When Cs2PuBr6 (Fm-3m) is calculated with r2SCAN+rVV10, the effective mass of electrons is 6.10 mₑ. We ran r2SCAN+rVV10 on KAg₂LaCl₆ (R3) and found that its effective mass of electrons is 0.61 mₑ. When Li2SrTa2O7 (I4/mmm) is calculated with r²SCAN, the effective mass of electrons is 0.46 mₑ. When BaLuAgSe2S (Cmcm) is calculated with r2SCAN+rVV10, the effective mass of electrons is 0.57 mₑ. We ran r²SCAN on Zn2SiO4 (I-42m) and found that its effective mass of electrons is 0.38 mₑ. When CsS₃ (P1̄) is calculated with r2SCAN+rVV10, the effective mass of electrons is 2.40 mₑ. When MgGa₂Te₃Se (P1) is calculated with r2SCAN+rVV10, the effective mass of electrons is 0.43 mₑ. We ran r2SCAN+rVV10 on C₄H₁₄Cl₄CuN₂ (P2₁/c) and found that its effective mass of electrons is 7.00 mₑ. We ran r²SCAN on TlVO₃ (Pbcm) and found that its effective mass of electrons is 6.20 mₑ. When Tl2SiS3 (C2/m) is calculated with r2SCAN+rVV10, the effective mass of electrons is 0.55 mₑ. We ran r²SCAN on BaAgF6 (P-1) and found that its effective mass of electrons is 9.00 mₑ. When Al₄(PO₄)₃(OH)₃ (C2/c) is calculated with r²SCAN, the effective mass of electrons is 0.48 mₑ. We ran r2SCAN+rVV10 on NaBaSbSe₃ (P2₁/c) and found that its effective mass of electrons is 0.47 mₑ. When FrCo3O6 (C2/m) is calculated with r2SCAN+U, the effective mass of electrons is 27.00 mₑ. We ran r2SCAN+rVV10 on Cs₃Pu₂Cl₈ (P1̄) and found that its effective mass of electrons is 12.00 mₑ. When CsLiCdP2O7 (Pmc21) is calculated with r²SCAN, the effective mass of electrons is 0.58 mₑ.